Simulation summary

With r2SCAN-D4/SMD//B3LYP-D4 with no outer waters, we obtain for the reaction of [WO<sub>2</sub>(C<sub>2</sub>HO<sub>4</sub>)(C<sub>2</sub>O<sub>4</sub>)(H<sub>2</sub>O)]⁻ with C<sub>2</sub>H<sub>2</sub>O<sub>4</sub> in water to give [WO(C<sub>2</sub>HO<sub>4</sub>)(C<sub>2</sub>O<sub>4</sub>)<sub>2</sub>(H<sub>2</sub>O)]⁻ and H<sub>2</sub>O (ligand, in any protonation state: oxalate) (remark: not checked against measurements, and ωB97M-V/SMD's mean absolute error on binding constants is 9.3 log units) a log10 of the equilibrium constant at 25 °C of -2.4.
With r2SCAN-D4/SMD//B3LYP-D4 with no outer waters, we obtain for the ligand exchange [Zr(OH)<sub>4</sub>(H<sub>2</sub>O)<sub>2</sub>] + C<sub>6</sub>H<sub>15</sub>NO<sub>3</sub> → [Zr(C<sub>6</sub>H<sub>12</sub>NO<sub>3</sub>)(OH)(H<sub>2</sub>O)] + 4 H<sub>2</sub>O in water (ligand, in any protonation state: triethanolamine) (remark: not checked against measurements, and ωB97M-V/SMD's mean absolute error on binding constants is 9.3 log units) a log10 of the equilibrium constant at 25 °C of 7.2.